Computed values

- ordered Hf0.5Ti0.5TaGe(100) slab (space group I4mm), 5.7 Å thick layer: mBEEF calculated energy gap 0.00 eV
- Hf3Pd5 (space group P4/mmm), (110) surface, 4.8 Å film: r2SCAN meta-GGA average nearest-neighbor distance 2.635 Å, slab thickness d between the centres of the outermost atoms 2.324 Å, minimum distance between any two atoms 2.605 Å
- FePd2Zn(110) slab (space group P4/mmm), 5.9 Å thick layer: HSE06 hybrid DFT electronic DOS in a window of about ±0.2 eV centered on the Fermi energy 0.201 states/eV per atom, spin polarization near the Fermi level -0.18 %, max. atomic spin moment ms 3.549 Bohr magnetons
- perovskite SrHfS3 (space group Pnma), (100) surface, 14.1 Å film: rVV10 ionization potential (IP) 6.19 eV
- Nb6Mn5Ru(001) slab (space group Immm), 12.9 Å thick layer: r2SCAN meta-GGA workfunction 4.45 eV
- SiO2 (space group P1), Nb at the Si position (site 2 of 4), Nb doping level: 5%: DD-RSH-CAM calculated E_gap (HOMO-LUMO) 6.919 eV, cell spin magnetic moment 1 Bohr magnetons
- Mg3IrZn8 (space group P3m1), Ag at the Mg position (next to 4 Mg and 12 Zn), substitution level 1/9: r²SCAN+rVV10 substitution energy E_sub -0.05 eV
- BaLaF5 (space group C2/c), neutral Cu at an interstitial site, 28-atom simulation cell, with respect to the elemental phases: HSE06 hybrid DFT defect formation energy 4.37 eV
- FeCo2(001) slab (space group C2/m), 4.0 Å thick layer: GGA-PBEsol specific surface energy 2.60 J/m²
- Nb2RhCo2 (space group P4/mbm): r2SCAN meta-GGA electronic DOS in a window of about ±0.4 eV centered on the Fermi energy 0.809 states/eV per atom
- CuMoO4-III, Mg at the Cu position, substitution level 1/4: r2SCAN meta-GGA (remark: not the ground state) cell spin magnetic moment 3 Bohr magnetons, max. atomic spin moment ms 0.692 Bohr magnetons
- HfFe4Pd (space group F-43m), neutral Fe vacancy defect, cell size N_atoms = 24: v2-sregTM electronic DOS in a window of about ±0.4 eV centered on the Fermi energy 0.868 states/eV per atom, spin polarization near the Fermi level -40.30 %, cell spin magnetic moment 34.58 Bohr magnetons, max. atomic spin moment ms 2.501 Bohr magnetons